r2SCAN predicts that LiMgInF6 in P42nm has an ab-plane hole mass of 3.8 m_e and a m*h,∥c of 4.6 m_e.
r²SCAN+U predicts that YFePoO6 in P-31c has an ab-plane hole mass of 7.4 m_e and a m*h,∥c of 12 m_e.